Computed values

| formula | space group | functional | result |
|---|---|---|---|
| Hf3NbC4 | R-3m | r2SCAN | absorption of a small sphere in water (400 to 700 nm) 13 μm²/μm³; absorption of a small sphere in water (700 to 1350 nm) 9.4 μm²/μm³ |
| tetragonal rubidium thallium zinc chloride RbTl2ZnCl5 | I4/mcm | r2SCAN+rVV10 | mean Bader charge (Rb) 0.88 e; mean Bader charge (Tl) 0.75 e; mean Bader charge (Zn) 1.16 e; mean Bader charge (Cl) -0.71 e |
| K4NaZn3F12 | Im-3m | HSE06 | calculated band gap 0.00 eV |
| BaAcCrO4 | I4mm | HSE06 | calculated band gap 3.88 eV |
| tetragonal KFeCl2F | P4/mmm | HSE06 | sizes of the largest moments within atomic spheres (Fe) 3.39 μB |
| tetragonal MnNiRh2 intermetallic | I-4m2 | r2SCAN | quadrupole coupling size (Ni) 1.66 MHz; highest NQR line (Ni) 0.828 MHz |
| Cs8HI4Br3 | R-3m | r2SCAN+rVV10 | energy above hull 55 meV/atom; cohesive energy 2.83 eV/atom; density 3.76 g/cm³; formation energy with spin-orbit coupling -1.649 eV/atom |
| monoclinic lanthanum gallium germanide La5Ga2Ge5 | C2/m | r2SCAN | formation energy -0.85 eV/atom |
| C16H14Cu2I2N4S2 | P21/c | r2SCAN+rVV10 | mean electron effective mass 3.80 m_e |
| rhombohedral sodium scandium rhodium oxide Na4ScRh3O8 | R-3m | r2SCAN | distance to the next valence band 0.19 eV |
| SrCaAg2As2 | P-3m1 | r2SCAN | bulk over shear modulus 1.71; longitudinal sound speed 4.23 km/s; transverse sound speed 2.42 km/s; mean sound speed 2.69 km/s; Debye temperature 279 K; minimum lattice thermal conductivity 0.61 W/(m K) |
| monoclinic praseodymium magnesium germanide Pr4Mg7Ge6 | C2/m | r2SCAN | bulk modulus 63 GPa |